First-principles data

PBE0@PBE run on WS2, sheet finished: ionization potential = 6.30 eV
DFT (LDA) run on Mo3ReS8 (Imm2), +1.5% equibiaxial strain in (010) finished: density of states within about 0.4 eV of the Fermi level = 0.260 states/eV per atom
DFT-PBEsol run on YSc2Al2N5 (R3m) finished: energy of formation = -1.63 eV per atom
SevenNet-0 (machine-learned potential) run on trigonal Te (remark: doubtful: it relaxed to a cell whose proportions differ from the given one's by over 8%) finished: shear modulus (Hill average) = 3.38 GPa, Young's modulus (Hill average) = 7.14 GPa, elastic constant C11 = 16.42 GPa, elastic constant C12 = 4.19 GPa, elastic constant C13 = 0.50 GPa, elastic constant C33 = 0.50 GPa [experiment: shear modulus = 16.7 GPa (A8), Young's modulus = 41 GPa, C11 = 32.8 GPa (trigonal, adiabatic), C12 = 8.6 GPa (trigonal, single crystal), C13 = 25.7 GPa (trigonal, single crystal, 298 K), C33 = 72.2 GPa (trigonal, single crystal)]
MACE-MPA-0 (machine-learned potential) run on TaSbO5 (I4mm) finished: energy of formation = -2.08 eV per atom
DFT (r2SCAN) run on matlockite PbFCl, -3% equibiaxial strain in (100) finished: lowest optical phonon at the zone centre (negative if imaginary) = 43.41 cm⁻¹, mean electronic relative permittivity = 4.366, long-wavelength refractive index (mean over directions) = 2.090 [experiment: unstrained PbFCl (P4/nmm): refractive index = 2.15 (single crystal, at 420 nm)]
PBE0@PBE run on ordered AlTe0.25Se0.5S0.25, freestanding sheet finished: theoretical smallest direct gap = 2.857 eV
SevenNet-0 (machine-learned potential) run on Mg2ZnO3 (I4/mmm), +1.6% axial strain along [100] at fixed cross-section finished: energy relative to the unstrained cell = 2.065 meV/atom, uniaxial stress, positive in tension = 4.188 GPa
DFT-PBEsol run on AuSn2Sb2 (C2/c) finished: lattice constant a = 12.00 Å, lattice constant b = 6.420 Å, lattice constant c = 6.624 Å, density = 8.969 g/cm³, mean distance to the nearest neighbour = 2.844 Å, β of the conventional cell = 100.4 °
DFT-PBE run on YLuSi2O7 (C2) finished: mean distance from the Y site to its 6 nearest neighbours = 2.283 Å
DFT-PBE run on Mg7Ta (Fm-3m), uniaxial [001] strain of +3% (remark: doubtful) finished: density of states within about 0.2 eV of the Fermi level = 0.408 states/eV per atom
DFT-PBEsol run on W2F5 (Imma) (remark: doubtful: the cells may be in different spin or electronic states, so their differences needn't come from the stated change) finished: volume = 17.7 Å³ per atom
DFT-PBE run on BaPbZr2O6 (Pmm2), uniaxial [001] strain of -1.6% finished: volume = 15.1 Å³ per atom
HSE06@PBE run on HfGeO4 (I41/a), [100], [001] shear strain component = +2.25% finished: theoretical band gap = 6.25 eV
DFT (r2SCAN) run on ordered Ga0.8Al0.2As0.2P0.2Sb0.6 (P1) finished: energy relative to the P1 order with 80% unlike pairs = 3.595 meV/atom
DFT-PBEsol run on NbW2MoS8 (P-6m2) (remark: doubtful: it includes the strain energy of another functional's geometry) finished: energy of formation = -0.98 eV per atom
DFT (r2SCAN) run on TaWAl10 (P312), uniaxial [11-20] strain of +2.4% finished: energy relative to the unstrained cell = 5.833 meV/atom, uniaxial stress, positive in tension = 4.891 GPa
MACE-MPA-0 (machine-learned potential) run on orthorhombic perovskite BaTiO3, +1.2% equibiaxial strain in (001) finished: energy relative to the unstrained cell = 3.524 meV/atom, mean in-plane stress, positive in tension = 3.392 GPa
DFT-PBEsol run on CuPt-ordered Ga0.5Al0.5As (R3m), uniaxial [0001] strain of +1.5% finished: mean transverse strain = -0.298 %
DFT-PBE run on LuSbN2F2 (P-4m2) finished: theoretical band gap = 0.44 eV
DFT-PBEsol run on Nb3Mo3CuAl (R3) finished: density of states within about 0.2 eV of the Fermi level = 1.028 states/eV per atom
PET-OMat-S (machine-learned potential) run on HfTaNb2N4 (P2/m), at a pressure of 5 GPa finished: volume = 11.0 Å³ per atom
DFT-PBEsol run on ordered Cd0.5Zn0.5Sn0.5Ge0.5O3 (R3) finished: theoretical band gap = 1.45 eV
DFT (r2SCAN) run on IrV3O8 (C2/m) finished: energy of formation = -2.20 eV per atom